First-principles data

WSiC$_{2}$ (P3m1), -1.5% uniaxial strain parallel to [11$\bar{2}$0] by DFT (PBEsol) → mean atomic volume 11 Å³/atom